Computed values

LiGaS2 in P-3m1, under biaxial strain of +3% in the (0001) plane, other dimensions fixed | GGA-PBEsol | static dielectric constant: 25
FeReO5 in P4/n | PBE+U | largest spin moment on one atom: 4.200 μB
Ta3CN2 in Amm2, ε = +2.25% along [010], all other strain components zero | GGA-PBE | density of states within about 0.4 eV of the Fermi level: 0.231 states/eV per atom | energy relative to the unstrained cell: 8.887 meV/atom | uniaxial stress, positive in tension: 10.68 GPa
LiOsPb2O6 in Fm-3m | GGA-PBE | volume: 13 Å³/atom
TaGeC2 in P63mc, on the lattice of TaSiC2 | LDA | density of states within about 0.2 eV of the Fermi level: 0.301 states/eV per atom
Ga2AlP3 in Cc, +1.5% axial strain in the [001] direction | HSE06@PBE | calculated band gap: 2.2 eV
SnSi2Ge3 in I-4m2, (001)-plane biaxial strain: +1.5% | GGA-PBE | lattice constant a: 4.155 Å | lattice constant c: 17.23 Å | density: 4.386 g/cm³ | mean distance to the nearest neighbour: 2.498 Å | shortest distance from Sn to its first shell of neighbours: 2.637 Å | longest distance from Sn to its first shell of neighbours: 2.637 Å
BSb, nanosheet | RPBE | lowest optical phonon at the zone centre (negative if imaginary): 19.49 cm⁻¹
B6N5P in P-6m2, at 2 GPa | PBE0 | calculated band gap: 0.9 eV
AlP in P-6m2, under 2 GPa pressure | PET-OMat-S (machine-learned potential) (remark: doubtful: it includes the strain energy of another functional's geometry) | enthalpy relative to the P63/mmc structure: -139.7 meV/atom
Ga2AlAs2Sb in P3m1, +0.5% uniaxial strain along [11-20] | r²SCAN | lowest optical phonon at the zone centre (negative if imaginary): 50.42 cm⁻¹
3R-WSe2 in R3m | HSEsol | calculated band gap: 1.5 eV; vs experiment: WSe2 (layer-type, P63/mmc): band gap = 1.2 eV